Calculated properties

Within r²SCAN, Al substituting for Ge in SrCo3Ge2 (P6/mmm) (1 in 12) is found to have a lattice constant a of 5.474 Å, a lattice constant c of 3.532 Å, a mean distance from the doped site to its 6 nearest neighbours of 2.413 Å and a change in volume per atom of 0.095 %. Within r2SCAN+D3(BJ), Hf2S2SeTe (P1) is found to have a lattice constant a of 3.722 Å, a lattice constant b of 6.466 Å and a lattice constant c of 13.17 Å. CrClBr2 (C2/m) was studied in r2SCAN+rVV10, where its lattice constant a equals 6.285 Å, its lattice constant b equals 10.61 Å, its lattice constant c equals 6.398 Å, its density equals 4.054 g/cm³, its mean distance to the nearest neighbour equals 2.426 Å and its β of the conventional cell equals 108.3 °. Within r2SCAN+rVV10, ordered MoS1.5Te0.5 (Pmc2_1) is found to have a lattice constant a of 3.261 Å, a lattice constant b of 5.616 Å and a lattice constant c of 13.15 Å. An oxygen atom occupying a nitrogen lattice site (site 2 of 2) in hexagonal Ta2N (P-31m) (11.1% O substitution) was studied in r²SCAN, where its lattice constant a equals 5.289 Å, its lattice constant c equals 4.961 Å, its mean distance from the doped site to its 6 nearest neighbours equals 2.173 Å and its change in volume per atom equals 0.168 %. A slab model of the (110) surface of AuAg4 intermetallic (approximately 9 Å thick, {210} in cubic notation) was studied in PBEsol, where its lattice constant a equals 4.073 Å, its lattice constant b equals 9.053 Å, its mean distance to the nearest neighbour equals 2.787 Å and its height between the outermost atoms equals 7.873 Å. rubidium tin zinc telluride (Rb2SnZn2Te4) (C2/m) was studied in HSE06, where its lattice constant a equals 16.95 Å, its lattice constant b equals 4.504 Å, its lattice constant c equals 8.716 Å, its density equals 4.933 g/cm³, its mean distance to the nearest neighbour equals 2.949 Å and its β of the conventional cell equals 109.6 °. Within r2SCAN+D3(BJ), a tellurium atom occupying a sulfur lattice site (site 1 of 3) in ordered HfS0.6Se1.4 (P3m1) (site fraction 1/9) is found to have a lattice constant a of 3.717 Å, a lattice constant c of 30.84 Å, a mean distance from the doped site to its 3 nearest neighbours of 2.869 Å and a change in volume per atom of 1.719 %. A germanium atom occupying a bismuth lattice site in Sc2SbBi (Pbcm) (site fraction 1/8) was studied in r²SCAN, where its lattice constant a equals 8.355 Å, its lattice constant b equals 7.227 Å, its lattice constant c equals 7.005 Å, its mean distance from the doped site to its 6 nearest neighbours equals 2.847 Å and its change in volume per atom equals -1.374 %. A slab model of the (11-20) surface of Ga4AlN2P3 (around 7 Å in thickness, indices relative to the ordered structure's axes) was studied in PBEsol, where its lattice constant a equals 6.214 Å, its lattice constant b equals 14.90 Å, its mean distance to the nearest neighbour equals 2.059 Å and its height between the outermost atoms equals 6.389 Å. Sr2Ca3Pd2 intermetallic (P-1) was studied in r²SCAN, where its lattice constant a equals 4.190 Å, its lattice constant b equals 6.815 Å, its lattice constant c equals 9.285 Å, its density equals 3.684 g/cm³, its mean distance to the nearest neighbour equals 3.033 Å and its mean distance from Pd to its 9 nearest neighbours equals 3.305 Å. A platinum atom occupying a silicon lattice site in α-FeSi2 (12.5% Pt substitution) was studied in r²SCAN, where its lattice constant a equals 2.691 Å, its lattice constant c equals 5.219 Å, its mean distance from the doped site to its 5 nearest neighbours equals 2.485 Å and its change in volume per atom equals 3.023 %. Within PBEsol, lead tin sulfide (PbSnS2) (P1) is found to have a lattice constant a of 4.113 Å, a lattice constant b of 7.128 Å and a lattice constant c of 10.88 Å. Within r²SCAN, calcium silicide (CaSi3) (I4/mmm) is found to have a lattice constant a of 7.218 Å and a lattice constant c of 11.38 Å. Within PBEsol, RhCo8 (I4/mmm) is found to have a lattice constant a of 7.464 Å, a lattice constant c of 3.507 Å, a density of 9.765 g/cm³, a mean distance to the nearest neighbour of 2.428 Å and a shortest distance between two atoms of 2.412 Å. Ti2Sn2SSe7 (Cm) was studied in r2SCAN+D3(BJ), where its lattice constant a equals 11.98 Å, its lattice constant b equals 7.319 Å, its lattice constant c equals 6.533 Å, its density equals 5.323 g/cm³, its mean distance to the nearest neighbour equals 2.560 Å and its β of the conventional cell equals 90.94 °.